YScO$_{3}$ in Imma, #74, barium-on-yttrium substitution, 12.5% Ba by LAK -> total spin magnetic moment of the cell 1 μ_B, highest spin moment of any atom 0.586 μ_B
Ta$_{3}$Nb$_{5}$ in P4/mmm, #123, neutral tantalum-site vacancy (site 2 of 2), 32-atom cell, Nb-rich by MACE-MPA-0 (machine-learned potential) -> formation energy 2.6 eV
Sr$_{2}$Ir$_{4}$SnSb$_{3}$ in P$\bar{4}$m2, #115, neutral antimony-site vacancy (4-fold site), 30-atom cell by r2SCAN-L -> mean density of states in a window of roughly ±0.4 eV centred on E$_{F}$ 0.629 states/eV per atom
SrPdF$_{6}$ in R$\bar{3}$, #148, neutral palladium interstitial, 32-atom cell, from the pure elements by MACE-MPA-0 (machine-learned potential) -> formation energy 0.9 eV
Ti$_{3}$S in Cmcm, #63 by r2SCAN -> V/N 15 Å^3/atom
Au$_{4}$GeSb$_{3}$ in Pm$\bar{3}$m, #221, indium-on-gold substitution (next to 6 Sb), 1 in 16 by PBEsol -> mean density of states in a window of roughly ±0.4 eV centred on E$_{F}$ 0.422 states/eV per atom
Cd$_{3}$S$_{2}$Te in P6$_{3}$mc, #186 by r2SCAN -> computed lowest direct band-gap energy E$_{dir}$ 0.410 eV
AgAsO$_{3}$ in C2/m, #12, (110) surface plane, 8.2 Å film by HISS -> electron affinity (EA) 3.6 eV
V7Rh in I4/mmm by r2SCAN -> mean density of states in a window of roughly ±0.2 eV centred on E$_{F}$ 0.856 states/eV per atom
NbRuPt$_{2}$ in P4/mmm, #123, iridium-on-ruthenium substitution, 1 in 8 by HSE06 -> mean density of states in a window of roughly ±0.4 eV centred on E$_{F}$ 0.448 states/eV per atom
Y$_{4}$O$_{3}$ in Fmmm, #69 by optB88-vdW -> mean density of states in a window of roughly ±0.4 eV centred on E$_{F}$ 0.583 states/eV per atom
SnS$_{2}$ in R$\bar{3}$m, #166, 2D slab, 2 layers by HSE12s -> electron affinity (EA) 5.0 eV [experiment: SnS2 (P-3m1): electron affinity = 4.24 eV]
hcp Fe in P63/mmc, Al substituting for Fe, 1 in 36 by PBEsol (remark: doubtful) -> unit-cell edge length a 2.437 Å, c 3.882 Å, avg. dopant–NN distance (12 neighbors) 2.469 Å, lattice volume change on a per-atom basis 1.747 %
Na2Li2MgZnTe4 in Cm by PET-MAD-S 1.6+D3(BJ) (machine-learned potential) -> isotropic aggregate V$_{S}$ 2.022 km/s, θ$_{D}$ from elastic constants 225.3 K
BaPdZnSb$_{2}$ in P4/nmm, #129 by OFR2 (remark: doubtful: it includes the strain energy of another functional's geometry) -> E$_{f}$ -0.7 eV/atom
Ca2YAu3 in Cmmm, (010) surface, 22.8 Å film by HSE06 (remark: doubtful: it includes the strain energy of another functional's geometry) -> surface energy γ 0.6 J m-2
AuZnGe in F-43m, (110) surface, 4.3 Å film by r2SCAN+SOC (remark: doubtful) -> mean density of states in a window of roughly ±0.2 eV centred on E$_{F}$ 0.416 states/eV per atom
RhCu$_{2}$In in P4/mmm, #123, germanium-on-indium substitution, 1 in 8 by r2SCAN+SOC (remark: doubtful: it includes the strain energy of another functional's geometry) -> substitution energy E$_{sub}$ 0.0 eV
ScZrSnC in P$\bar{6}$m2, #187, nitrogen-on-carbon substitution, 1 in 8 by HSE06 -> mean density of states in a window of roughly ±0.4 eV centred on E$_{F}$ 0.277 states/eV per atom
MgPd$_{4}$Zn$_{2}$Ga in P4/mmm, #123, neutral antisite gallium on the zinc sublattice (next to 4 Mg and 8 Pd), 32-atom cell, from the pure elements by r2SCAN -> formation energy -0.1 eV
Ga$_{8}$P$_{3}$As$_{5}$ in Cm, #8, neutral phosphorus-site vacancy (site 1 of 3), 32-atom cell by HSE06 -> computed widest gap in the density of states around E$_{F}$ 0.254 eV, computed energy gap between occupied and unoccupied states 0.000 eV
SrCa$_{2}$Au in P4mm, #99, (110) surface plane, 8.0 Å film by HSE12s+SOC -> computed bandgap energy 0.0 eV
TlO$_{4}$Br in Pnma, #62, (001) surface plane, 3.8 Å film by HSE06 -> electron affinity (EA) 3.3 eV
Au2Cu3 in P4/m, Ni substituting for Au, 1 in 12 by HSE06 -> mean density of states in a window of roughly ±0.4 eV centred on E$_{F}$ 0.216 states/eV per atom
VAl$_{2}$ in Fddd, #70, germanium-on-aluminum substitution (next to 8 Al and 4 V), 1 in 32 by PBEsol (remark: doubtful: it relaxed to a cell whose proportions differ from the given one's by over 8%) -> substitution energy E$_{sub}$ 0.2 eV
Ag$_{6}$Cu in Fmmm, #69 by EAM (force field) -> V/N 16 Å^3/atom
Si$_{2}$Se, neutral silicon-site vacancy (next to 4 Si) in a sheet, 24-atom cell by BLYP (remark: doubtful) -> electron affinity (EA) 4.3 eV
V$_{12}$Al$_{3}$Ge in Pmmm, #47 by r2SCAN -> unit-cell edge length a 4.688 Å, lattice parameter b 4.749 Å, c 9.750 Å
WCo$_{2}$Ni in P4/mmm, #123, iron-on-nickel substitution, 1 in 8 by rev-vdW-DF2 (remark: doubtful: the average over energy may be far from the value at the Fermi level itself, and can even change the other way) -> mean density of states in a window of roughly ±0.4 eV centred on E$_{F}$ 0.774 states/eV per atom
Hg$_{3}$Zn$_{3}$SeTe$_{5}$ in Pm, #6, copper-on-mercury substitution (site 3 of 3), 1 in 6 by r2SCAN+D3(BJ)-ATM -> substitution energy E$_{sub}$ 0.4 eV
TaCo$_{2}$Te$_{3}$ in P2$_{1}$/m, #11, 2D slab, 2 layers by rev-vdW-DF2 -> computed bandgap energy 0.0 eV
Zr$_{6}$NiGe$_{2}$ in P$\bar{6}$2m, #189 by LDA (remark: doubtful: it includes the strain energy of another functional's geometry) -> E$_{f}$ -0.6 eV/atom